Calculated properties

crystal & case & theory & remark & result \\
\hline
clean AlN(11-20) & reaction Ga(C2H5)3(g) → Ga(C2H5)2* + C2H5* (dissociative adsorption; Ga(C2H5)2 goes to the N atom and C2H5 to the Al atom) at two bonded surface atoms (bare Al and bare N), 1.07 nm² cell & HSE06-D3(BJ)//r²SCAN+rVV10 & not checked against measurements & E(pre-reaction complex) − E(surface) − E(gas-phase reactant) -3.01 eV; E_rxn of the product vs. separated reactants -2.58 eV \\
clean InP(110) surface & reaction Zn(C2H5)2(g) → ZnC2H5* + C2H5* (dissociative adsorption; ZnC2H5 goes to the P atom and C2H5 to the In atom) at two top atoms that face each other across a trough (bare In and bare P), A_cell = 1.47 nm² & rev-vdW-DF2//r²SCAN+rVV10 & not checked against measurements & E(pre-reaction complex) − E(surface) − E(gas-phase reactant) -0.86 eV; E_rxn of the product vs. separated reactants -0.91 eV \\
H-passivated Ge(110) & reaction Si2H6(g) + H* → Si2H5* + H2(g) (exchange with a surface group; the molecule's Si atom gives one of its own H atoms to the leaving group, and takes the surface's) at a surface Ge atom, in-plane supercell area 1.36 nm² & r²SCAN+rVV10 & not checked against measurements & adsorption energy before reaction, E(adsorbed) − E(separated) -0.22 eV; energy of the separated products relative to the separated reactants -0.38 eV; energy of the adsorbed products relative to the separated reactants, before desorption -0.40 eV; desorption energy of the volatile product 0.02 eV \\
chlorinated monoclinic HfO2(-111), with 9.2 Cl per nm² & ligand transfer Cl* + Ga(CH3)3 → CH3* + GaCl(CH3)2, which hands CH3 to a top Hf atom (originally bonded to 4 O and 3 Cl), 1.31 nm² cell & rev-vdW-DF2//r²SCAN+rVV10 & not checked against measurements; includes the strain of a crowded layer & E_ads of the reactant prior to reaction (more negative = stronger binding) -0.42 eV \\
H-passivated Si(100)-(2×1), each dimer atom bonded to one H & reaction Si-H* + Sb(OEt)3 → Si-Sb(OEt)2* + EtOH (ligand exchange on a hydrogen-ended surface), in-plane supercell area 1.18 nm² & rev-vdW-DF2//r²SCAN+rVV10 & not checked against measurements & adsorption energy before reaction, E(adsorbed) − E(separated) -0.54 eV; energy of the separated products relative to the separated reactants -0.33 eV; energy of the adsorbed products relative to the separated reactants, before desorption 0.09 eV \\
(101)-oriented alpha-cristobalite SiO2 with a silanol number of 4.9 OH/nm2 (all single silanols) & reaction O-Zr(MeCp)2(OMe)* + NH3 → O-Zr(MeCp)2(NH2)* + MeOH (co-reactant's ligand exchange; following O-H* + Zr(MeCp)2Me(OMe) → O-Zr(MeCp)2(OMe)* + CH4; the grafted Zr is bonded to one O of the surface), A_cell = 1.63 nm² & HSE06-D3(BJ)//r²SCAN+rVV10 & not checked against measurements & E(pre-reaction complex) − E(surface) − E(gas-phase reactant) -0.52 eV; reaction energy with reactants and products at infinite separation 0.72 eV; reaction energy ΔEr before product desorption, referenced to the separated reactants -0.15 eV; energy of desorption of the volatile reaction product 0.87 eV \\
hydroxylated β-Ga2O3(010) surface (5.8 terminal OH nm⁻², 5.8 bridging OH nm⁻²) & reaction O-GaEt2* + H2O2 → O-GaEt(OEt)* + H2O (oxidant's insertion; following O-H* + GaEt3 → O-GaEt2* + C2H6; the grafted Ga is bonded to one O and one OH of the surface), in-plane supercell area 1.37 nm² & HSE06-D3(BJ)//r²SCAN+rVV10 & not checked against measurements & adsorption energy before reaction, E(adsorbed) − E(separated) -0.97 eV; energy of the separated products relative to the separated reactants -4.21 eV; energy of the separated products relative to the separated reactants, at the best site found -4.32 eV; energy of the adsorbed products relative to the separated reactants, before desorption -4.79 eV; desorption energy of the volatile product 0.58 eV \\
bare anatase TiO2(101) & ligand transfer O* + MoF6 → O-MoF5* + F*, which hands F to a top Ti atom (originally bonded to 5 O), 1.55 nm² slab cell & r²SCAN+rVV10 & not checked against measurements & E_ads of the reactant prior to reaction (more negative = stronger binding) -0.60 eV; reaction energy with the separated reactants as the zero of energy -2.13 eV \\